## WRh5Ga4 [P4/mmm]
r2SCAN results
absorption of a small sphere in water (400 to 700 nm): 14 μm²/μm³
absorption of a small sphere in water (700 to 1350 nm): 4.6 μm²/μm³

## V6WGe [Pm-3]
r2SCAN results
absorption of a small sphere in water (400 to 700 nm): 11 μm²/μm³
absorption of a small sphere in water (700 to 1350 nm): 3.4 μm²/μm³

## LaZnAl3 [I4mm]
r2SCAN results
absorption of a small sphere in water (400 to 700 nm): 11 μm²/μm³
absorption of a small sphere in water (700 to 1350 nm): 4.2 μm²/μm³

## Ta3Mo2Ir [P4/mmm]
r2SCAN results
absorption of a small sphere in water (400 to 700 nm): 11 μm²/μm³
absorption of a small sphere in water (700 to 1350 nm): 3.1 μm²/μm³

## SrPtSn2Ge [I4mm]
r2SCAN results
absorption of a small sphere in water (400 to 700 nm): 13 μm²/μm³
absorption of a small sphere in water (700 to 1350 nm): 5.2 μm²/μm³

## Pd8B2Sb [C2/m]
r2SCAN results
absorption of a small sphere in water (400 to 700 nm): 20 μm²/μm³
absorption of a small sphere in water (700 to 1350 nm): 4.7 μm²/μm³

## La4SbTeS2 [Imma]
r2SCAN+rVV10 results
absorption of a small sphere in water (400 to 700 nm): 14 μm²/μm³
absorption of a small sphere in water (700 to 1350 nm): 18 μm²/μm³

## TaAlB4 [Immm]
r2SCAN results
absorption of a small sphere in water (400 to 700 nm): 15 μm²/μm³
absorption of a small sphere in water (700 to 1350 nm): 6.0 μm²/μm³

## RuIr [Pmma]
r2SCAN results
absorption of a small sphere in water (400 to 700 nm): 6.1 μm²/μm³
absorption of a small sphere in water (700 to 1350 nm): 3.2 μm²/μm³

## SrLaPdPt [Amm2]
r2SCAN results
absorption of a small sphere in water (400 to 700 nm): 17 μm²/μm³
absorption of a small sphere in water (700 to 1350 nm): 7.7 μm²/μm³

## HfZr5In4 [P4/mmm]
r2SCAN results
absorption of a small sphere in water (400 to 700 nm): 14 μm²/μm³
absorption of a small sphere in water (700 to 1350 nm): 6.1 μm²/μm³

## ZrTiCSe [P-3m1]
r2SCAN results
absorption of a small sphere in water (400 to 700 nm): 18 μm²/μm³
absorption of a small sphere in water (700 to 1350 nm): 6.3 μm²/μm³